Relaxed structures from a DFT study of these cases:
- bulk polar (Pca21) Hf0.5Zr0.5O2; ordered alloy, stress-free
- bulk rock-salt TiN; stress-free
- a shorted capacitor of polar (Pca21) Hf0.5Zr0.5O2 (001) between Ti-ended TiN(111) electrodes; 8 cation planes thick, ordered alloy, rock-salt TiN strained to fit the film, abrupt single-domain model

They can include metastable forms, forms that only their symmetry keeps from distorting, and reference structures, such as a clean host or a free molecule. Many lattices were held, and may come from another functional. Learned potentials proposed many of the starting structures, and made any amorphous part.

A periodic stack of film and electrode (1 H, 24 Hf, 30 N, 96 O, 40 Ti and 24 Zr atoms), relaxed in r2SCAN+rVV10 with its third lattice vector free:
215
Lattice="5.2453 0 0 0.0046 15.1053 0 0.8071 -7.7627 29.9081" pbc="T T T"
Zr 2.598 12.406 0.037
O 0.87 1.387 0.698
O 0.858 11.411 0.734
O 3.49 10.784 0.814
O 3.561 0.801 0.866
O 4.131 3.595 1.02
O 1.563 3.7 1.017
O 4.138 13.486 1.147
O 1.484 13.85 1.065
O 4.113 8.334 1.18
O 1.414 8.801 1.19
O 1.388 6.202 1.26
Hf 0.168 2.41 2.326
Zr 2.73 4.781 2.335
Hf 0.245 7.483 2.447
Hf 0.212 12.459 2.414
Zr 2.828 -0.242 2.458
Zr 2.819 9.784 2.497
O 4.453 5.841 3.048
O 1.897 1.443 3.177
O 4.606 10.792 3.236
O 1.957 11.465 3.213
O 4.561 0.799 3.256
H 1.913 6.371 3.498
O 3.831 3.44 3.624
O 1.195 3.872 3.551
O 3.849 8.423 3.745
O 3.871 13.478 3.697
O 1.22 13.837 3.673
O 1.246 8.727 3.753
Zr 2.491 2.401 4.927
Hf 5.077 4.774 4.899
Hf 5.109 -0.268 4.967
Hf 5.106 9.811 5.012
Zr 2.494 12.495 4.99
Zr 2.498 7.487 5.096
O 3.358 5.75 5.648
O 3.351 0.723 5.686
O 0.732 1.413 5.701
O 0.7 6.467 5.676
O 3.36 10.78 5.706
O 0.733 11.486 5.732
O 1.417 3.804 6.145
O 1.423 -1.242 6.232
O 4.077 3.414 6.181
O 4.07 13.471 6.246
O 4.062 8.441 6.282
O 1.412 8.851 6.286
Zr 2.819 -0.253 7.512
Hf 5.44 2.429 7.469
Zr 2.809 4.76 7.47
Hf 5.448 7.472 7.53
Hf 0.208 12.518 7.521
Zr 2.828 9.844 7.556
O 4.576 0.747 8.224
O 1.956 1.463 8.177
O 4.571 5.786 8.206
O 1.966 6.498 8.175
O 4.6 10.817 8.246
O 1.968 11.545 8.221
O 3.88 3.41 8.717
O 1.24 3.814 8.71
O 3.892 -1.625 8.787
O 1.248 -1.217 8.778
O 3.903 8.452 8.796
O 1.256 8.839 8.801
Zr 2.495 2.396 10.019
Hf 5.116 4.773 9.988
Zr 2.501 7.467 10.047
Zr 2.484 -2.581 10.07
Hf 5.085 -0.268 10.051
Hf 5.118 9.803 10.059
O 0.698 1.445 10.693
O 3.377 5.772 10.722
O 0.742 11.492 10.75
O 3.365 0.731 10.777
O 0.747 6.452 10.771
O 3.368 10.794 10.754
O 4.062 3.423 11.223
O 4.036 -1.627 11.343
O 1.39 -1.23 11.312
O 1.418 3.806 11.252
O 4.083 8.431 11.331
O 1.44 8.827 11.329
Hf 5.43 2.457 12.498
Zr 2.829 4.775 12.526
Hf 5.445 -2.62 12.559
Hf 5.496 7.476 12.583
Zr 2.863 9.811 12.592
Zr 2.791 -0.299 12.685
O 1.899 1.474 13.106
O 4.595 5.801 13.32
O 1.965 6.455 13.344
O 4.624 10.76 13.319
O 1.97 11.509 13.292
O 4.493 0.866 13.463
O 3.93 3.425 13.709
O 1.159 -1.242 13.812
O 1.307 3.768 13.792
O 3.956 -1.767 13.858
O 3.982 8.395 13.877
O 1.353 8.851 13.878
Zr 2.56 2.216 14.939
Hf 5.164 4.714 15.027
Zr 2.412 -2.499 15.092
Hf 4.812 -0.289 15.147
Hf 5.114 9.748 15.12
Zr 2.512 7.474 15.158
O 0.971 1.107 15.932
O 1.151 -3.964 16.044
O 3.799 -3.988 15.99
O 1.236 6.024 16.041
O 3.873 3.578 16.11
O 3.872 6.101 16.066
O 0.961 -1.49 16.301
O 1.267 3.5 16.312
O 3.734 1.118 16.434
O 1.195 8.605 16.41
O 3.867 8.609 16.395
O 3.687 -1.519 16.553
Zr 2.215 -0.094 17.217
Hf 5.083 -2.938 17.397
Hf 5.103 2.488 17.416
Zr 2.562 4.825 17.402
Hf 5.2 7.181 17.353
Zr 2.546 9.917 17.521
O 0.746 -4.535 18.635
O 3.379 2.803 18.642
O 3.4 -3.293 18.653
O 0.832 1.12 18.653
O 0.712 -1.713 18.833
O 3.305 -0.211 18.927
Ti 4.21 4.342 19.9
Ti 1.566 5.895 19.937
Ti 4.225 -4.747 19.984
Ti 1.669 2.833 19.954
Ti 4.162 7.361 20.012
Ti 1.521 8.931 20.012
Ti 1.611 -3.229 20.052
Ti 4.189 -1.716 20.094
Ti 1.539 -0.213 20.12
Ti 4.178 1.303 20.054
N 5.073 5.86 21.047
N 5.104 2.82 21.087
N 2.464 4.345 21.083
N 2.407 7.392 21.057
N 5.042 8.877 21.126
N 2.465 -4.723 21.156
N 5.084 -3.217 21.151
N 2.44 -1.71 21.199
N 5.043 -0.206 21.195
N 2.452 1.313 21.153
Ti 0.683 4.343 22.248
Ti 3.318 5.851 22.239
Ti 0.682 -4.707 22.339
Ti 0.714 1.312 22.33
Ti 3.329 2.839 22.294
Ti 0.699 7.36 22.283
Ti 3.305 8.873 22.296
Ti 3.333 -3.216 22.369
Ti 0.71 -1.709 22.378
Ti 3.343 -0.193 22.371
N 1.59 2.829 23.528
N 4.208 4.346 23.496
N 1.567 5.862 23.502
N 4.186 7.37 23.524
N 1.568 8.88 23.545
N 4.197 -4.721 23.576
N 1.577 -3.219 23.6
N 4.199 -1.709 23.612
N 1.568 -0.191 23.606
N 4.2 1.318 23.566
Ti 2.443 4.383 24.711
Ti 5.041 5.854 24.731
Ti 5.08 -6.227 24.779
Ti 2.445 -4.735 24.812
Ti 2.446 -1.702 24.849
Ti 2.451 1.326 24.81
Ti 5.074 2.807 24.785
Ti 2.456 7.366 24.763
Ti 5.069 -3.21 24.865
Ti 5.058 -0.204 24.86
N 3.354 2.85 25.938
N 0.739 4.349 25.891
N 3.312 5.852 25.908
N 3.293 -6.244 25.973
N 0.734 -4.718 26.004
N 3.319 -0.205 26.032
N 5.918 1.323 26.01
N 5.917 7.372 25.972
N 3.368 -3.224 26.056
N 5.92 -1.695 26.084
Ti 1.615 2.852 27.02
Ti 4.254 4.371 26.983
Ti 1.579 5.867 27.014
Ti 1.527 -6.207 27.14
Ti 4.253 -4.814 27.086
Ti 1.639 -3.198 27.108
Ti 1.579 -0.149 27.13
Ti 4.104 7.342 27.081
Ti 4.177 1.33 27.211
Ti 4.169 -1.752 27.31
O 5.146 2.986 28.231
O 2.519 4.384 28.178
O 5.058 -6.407 28.387
O 4.968 5.857 28.385
O 2.306 7.299 28.372
O 2.19 -1.621 28.471
O 2.313 1.419 28.469
O 4.66 -1.715 29.51
Zr 3.433 -5.439 29.742
Zr 3.384 -0.181 29.672
Hf 0.986 -2.893 29.774
Hf 5.936 1.972 29.84
Hf 5.937 7.176 29.776
